Formula & Space group & Case & Theory & Enthalpy of solution of Co substituting for Nb [eV] & Solution energy of Co on the Nb site at saturation [eV] & Volume change per Co atom substituting for Nb [Å³] \\
\hline
Nb$_2$Ge & Pnma & dilute Co dopant & r2SCAN meta-GGA & 1.07 & 1.23 & -6.4 \\